* w-Al0.67Sc0.33N(0001) capacitor (Al(111) electrodes, shorted, V = 0), 8 cation planes thick, ordered alloy with zigzag chains of the rarer cation, fcc Al strained to fit the film, abrupt single-domain model, with 1 N removed and 1 O added for each outermost cation at its top interface, polarized toward the top interface: LDA on r2SCAN+rVV10 geometries (remark: not checked against measurements; an electrode reconstructed; an electrode reconstructed in the reference capacitor; includes any change in the interface's reconstruction) energy change from the stoichiometric interface (relative to N2 and O2 at 0 K, uncorrected) -2.24 eV per N replaced